According to BLYP, a (110)-oriented surface of RuNi₄ (No. 87) (thickness t = 11.9 Å) has a DOS near E_F (about ±0.2 eV) of 1.726 states/eV per atom.
According to HSE12s+SOC, a (110)-oriented surface of Sr₂Ta₂O₇ (No. 12) (thickness t = 5.6 Å) (remark: doubtful: it includes the strain energy of another functional's geometry) has a surface energy σ of 0.66 J m⁻².